Simulation summary

Compound; Symmetry; Method; Remark; Heat of formation [eV atom⁻¹]; lab value
hexagonal Ti₃SiN₂; P6₃/mmc, no. 194; DFT (PBEsol); -; -1.56; -
hexagonal Mg₄Te₃Se; P6₃mc, no. 186; WC; doubtful: it includes the strain energy of another functional's geometry; -0.93; -
HfGa7; Fm-3m; HSE06 hybrid DFT; -; -0.12; -
monoclinic Sc₃HfTa₂P₆; C2/m, no. 12; DFT (PBEsol); -; -1.23; -
cubic Sr₃ZnO; Pm3̄m, no. 221; rMS-RPBEl; -; -0.98; -
cubic TaTiW₂; Fm3̄m, no. 225; DFT (PBEsol); -; -0.02; -
BaAl2Si2O8; P-3; r2SCAN meta-GGA; -; -3.27; BaAl2Si2O8 (phase not stated): formation enthalpy -4222.1 kJ/mol (298 K)
tetragonal W₃Cr₅; P4/mmm, no. 123; HSE06 hybrid DFT; -; 0.67; -